Simulation summary

Ca3Al2As4 [C2/c] by DFT (r2SCAN) => theoretical density 3.61 g/cm^3, formation energy with respect to competing phases -23 meV atom⁻¹, atomization energy per atom 3.92 eV/atom [expt.: density 3.71 g/cm³ (X-ray density, X-ray diffraction)]
RhSbS [P2₁3] by r2SCAN+rVV10 => formation energy -0.69 eV/atom
Cu-Au compound Cu₂Au [Pnma] by DFT (r2SCAN) => formation energy -0.04 eV/atom
SrAuSF [Cmme] by r2SCAN+rVV10 => calculated band gap E_g 1.42 eV
PbBPO5 [P3121] by DFT (r2SCAN) => net spin moment 0.00 Bohr magnetons per atom
Pr3Sc2Ga3O12 [Ia-3d] by DFT (r2SCAN) => ε_inf 4.00, frequency of the lowest-lying optical mode 85 1/cm, top of the phonon spectrum at Γ with the LO–TO correction applied 710 1/cm, maximum refractive index n over all polarization directions 2.00, maximum principal value of the scandium Born effective charge tensor 4.16 e
thallium magnesium sulfide (Tl₂MgS₂) [P3̄m1] by DD-r2SCANH with spin-orbit coupling => DD-r²SCANH direct–fundamental gap difference E_g,dir − E_g 1.18 eV
zirconium nickel telluride (Zr₆NiTe₂) [P6̄2m] by DFT (r2SCAN) => r2SCAN plasma frequency 2.82 eV, r2SCAN resistivity of a square wire of width 8 nm at 300 K 20.7 μΩ·cm, r2SCAN electron-phonon resistivity at 77 K in the Ziman approximation 6.85 μΩ·cm, temperature coefficient of the phonon-limited resistivity at 300 K in r2SCAN 0.361 % per K, Drude relaxation time at 300 K (r2SCAN) 13.9 fs, ρ_max/ρ_min over crystal directions in r2SCAN 17.51